* hydroxylated monoclinic HfO2(-111), with 2.3 terminal OH and 2.3 bridging OH per nm², surface O atom (bonded to 3 Hf, and to Si of the adsorbate; 1.0 Å below the adsorbate-free surface's top heavy atom) beside the adsorbed product of the step O-H* + Si(nPr)Cl3 → O-Si(nPr)Cl2* + HCl, coverage 0.76 per nm²: r²SCAN+rVV10 (remark: the product may have lower forms) d_min(O–Hf) 2.30 angstrom, largest bonded O–Hf distance 2.34 angstrom, substrate–adsorbate bond distance d(O–Si) 1.78 angstrom